Calculated properties

According to LDA (VWN), B4 Sc1 Y1 in P6/mmm has a density of states within about 0.2 eV of the Fermi level of 0.327 states/eV per atom.

At the PBEsol+SOC level, Cu2 Ge1 Sn1 Y2 in P-6m2 shows a density of states within about 0.2 eV of the Fermi level of 0.349 states/eV per atom.

At the TM level, AlCu in P6/mmm (+1.2% uniaxial strain along [1-100]) shows a density of states within about 0.2 eV of the Fermi level of 0.306 states/eV per atom, an energy relative to the unstrained cell of 0.593 meV/atom and a uniaxial stress, positive in tension of 1.613 GPa.

At the OFR2 level, SrPdZn2In in Imm2 shows a density of states within about 0.2 eV of the Fermi level of 0.530 states/eV per atom.

At the DFT-r2SCAN level, MoNi in Pmma shows a density of states within about 0.2 eV of the Fermi level of 0.843 states/eV per atom and a mean Fermi velocity of 3.371 10⁵ m/s.

According to TM, hcp titanium (under +4.5% shear between [11-20] and [1-100]) has a density of states within about 0.2 eV of the Fermi level of 1.105 states/eV per atom, a mean Fermi velocity of 2.786 10⁵ m/s, an energy relative to the unstrained cell of 6.363 meV/atom and a shear stress of 2.180 GPa.

At the HSE03 level, Au1 Pd2 Sc3 in P4/mmm (same cell size and shape as Sc3Pd2Cu) shows a density of states within about 0.2 eV of the Fermi level of 0.524 states/eV per atom.

According to DFT-HSE06, N4 Ru2 Ti1 Zr1 in Pmmm has a density of states within about 0.2 eV of the Fermi level of 0.235 states/eV per atom, a spin polarisation near the Fermi level of -47.38 % and a largest spin moment on one atom of 0.262 μB.

According to DFT-HSE06, Nb2MoCo in P4/mmm (+3.6% uniaxial strain along [001], other dimensions held) has a density of states within about 0.2 eV of the Fermi level of 0.546 states/eV per atom, a spin polarisation near the Fermi level of 49.14 %, a largest spin moment on one atom of 1.929 μB, an energy relative to the unstrained cell of 20.05 meV/atom and a uniaxial stress, positive in tension of 10.66 GPa.

According to r2SCAN+D3(BJ), WRe2S5Te in P3m1 has a density of states within about 0.2 eV of the Fermi level of 0.394 states/eV per atom, a spin polarisation near the Fermi level of 21.01 % and a largest spin moment on one atom of 0.601 μB.

At the r2SCAN+SOC level, ordered Hf0.5Ti1.5Zn in P4mm shows a density of states within about 0.2 eV of the Fermi level of 0.831 states/eV per atom.

According to DFT-r2SCAN, C1 Ge1 Si8 in R3m ((10-10) biaxial strain, ε = +1%) has a density of states within about 0.2 eV of the Fermi level of 0.040 states/eV per atom, an energy relative to the unstrained cell of 2.501 meV/atom and a mean in-plane stress, positive in tension of 2.178 GPa.

At the TASK level, Hf1 Pt1 Rh2 in P4/mmm shows a density of states within about 0.2 eV of the Fermi level of 0.630 states/eV per atom and a mean Fermi velocity of 5.025 10⁵ m/s.

At the HSEsol+SOC level, Ag1 Cu1 Pt1 in P3m1 shows a density of states within about 0.2 eV of the Fermi level of 0.278 states/eV per atom and a mean Fermi velocity of 10.30 10⁵ m/s.

At the DFT-r2SCAN level, Ge2 La1 Pt1 Si1 in I4mm shows a density of states within about 0.2 eV of the Fermi level of 0.249 states/eV per atom, a Drude plasma energy (mean over directions) of 4.769 eV, a Drude plasma energy (in the basal plane) of 5.415 eV, a Drude plasma energy (along c) of 3.094 eV, a resistivity times mean free path, ρλ (mean over directions) of 18.58 10⁻¹⁶ Ω m² and a resistivity times mean free path, ρλ (in the basal plane) of 14.64 10⁻¹⁶ Ω m².

At the r2SCAN+D3(BJ)-ATM+SOC level, Bi2Te3-type In2Te3 in R-3m shows a density of states within about 0.2 eV of the Fermi level of 0.253 states/eV per atom.

At the DFT-r2SCAN level, Ca1 Pt1 Si2 in P6_3/mmc (same cell size and shape as CaNiSi2) shows a density of states within about 0.2 eV of the Fermi level of 0.347 states/eV per atom.

At the DFT-r2SCAN level, LaY2NO2 in P-3m1 (on the lattice of LaSc2NO2) (remark: doubtful: the average over energy may be far from the value at the Fermi level itself, and can even change the other way) shows a density of states within about 0.2 eV of the Fermi level of 0.211 states/eV per atom.

According to DFT-r2SCAN, CrB-type tantalum monoboride has a density of states within about 0.2 eV of the Fermi level of 0.202 states/eV per atom and a mean Fermi velocity of 6.761 10⁵ m/s.

At the DFT-HSE06 level, Hf1 N3 Ru1 Ti1 in I4mm (same cell size and shape as HfTiNbN3) shows a density of states within about 0.2 eV of the Fermi level of 0.176 states/eV per atom.

According to DFT-HSE06, In1 Rh2 Zn1 in Fm-3m (same cell size and shape as FeRh2In) has a density of states within about 0.2 eV of the Fermi level of 0.260 states/eV per atom and a mean Fermi velocity of 8.509 10⁵ m/s.

At the DFT-HSE06 level, Cu1 La2 Si1 in Pmm2 (same cell size and shape as La2CuAl) shows a density of states within about 0.2 eV of the Fermi level of 0.548 states/eV per atom and a mean Fermi velocity of 3.018 10⁵ m/s.

According to DFT-r2SCAN, CaAu4P2 in R-3m has a density of states within about 0.2 eV of the Fermi level of 0.158 states/eV per atom.

At the rVV10 level, Mo1 S6 V2 in R-3 shows a density of states within about 0.2 eV of the Fermi level of 0.637 states/eV per atom.

According to r2SCAN-L, B2 La1 N1 Sb2 in I4/mmm has a density of states within about 0.2 eV of the Fermi level of 0.314 states/eV per atom.

At the HISS level, Ge1 Mn2 in P6_3/mmc (under +3% shear between [0001] and [11-20]) shows a density of states within about 0.2 eV of the Fermi level of 0.458 states/eV per atom, a spin polarisation near the Fermi level of -39.06 % and a largest spin moment on one atom of 4.502 μB.

According to DFT-r2SCAN, Hf4 Ru1 in I4/m has a density of states within about 0.2 eV of the Fermi level of 1.045 states/eV per atom.

At the SOGGA level, AgRuGa in Pmmm shows a density of states within about 0.2 eV of the Fermi level of 0.558 states/eV per atom, a shear modulus (Hill average) of 50.67 GPa, a Young's modulus (Hill average) of 135.2 GPa, a Drude plasma energy (mean over directions) of 5.709 eV, a resistivity times mean free path, ρλ (mean over directions) of 10.76 10⁻¹⁶ Ω m² and a Poisson's ratio (Hill average) of 0.335.

At the DFT-PBEsol level, C2 Hf3 P1 in P-3m1 shows a density of states within about 0.2 eV of the Fermi level of 0.199 states/eV per atom, a shear modulus (Hill average) of 149.9 GPa, a Young's modulus (Hill average) of 362.6 GPa, an elastic constant C11 of 394.8 GPa, an elastic constant C12 of 104.9 GPa and an elastic constant C13 of 123.7 GPa.

According to MS-B86bl, zinc blende copper(II) oxide (+2.4% uniaxial strain parallel to [110]) has a density of states within about 0.2 eV of the Fermi level of 1.202 states/eV per atom, a mean Fermi velocity of 2.716 10⁵ m/s, an energy relative to the unstrained cell of 0.121 meV/atom and a uniaxial stress, positive in tension of 1.220 GPa.

According to DFT (LDA), Au1 Hf2 Mn1 in P4/mmm has a density of states within about 0.2 eV of the Fermi level of 0.769 states/eV per atom and a mean Fermi velocity of 3.806 10⁵ m/s.

At the HISS level, Rh3 Sb1 in Pm-3m (+2.4% biaxial (001) strain at constant perpendicular cell length) shows a density of states within about 0.2 eV of the Fermi level of 0.211 states/eV per atom, a mean Fermi velocity of 5.058 10⁵ m/s, an energy relative to the unstrained cell of 28.02 meV/atom and a mean in-plane stress, positive in tension of 11.98 GPa.